Simulation summary

| crystal | system | theory | remark | mean length of the bonds involved in the stretch [Å] |
|---|---|---|---|---|
| amorphous SiO2 with a surface OH density of 4.1 nm⁻² | band of the symmetric Ru-C stretch of CH bonded to two C and Ru (mixed with the Ru-O stretch of OH bonded to Ru and Si; one mode per cell) at the reacting site before the step O-H* + O-Ru(C5H5)* → (O)2Ru* + CpH (earlier: RuCp2 binds at O-H and loses Cp as CpH), cell covering 1.5 square nanometres | rev-vdW-DF2 | one small patch, and a learned potential made the glass | 2.117 |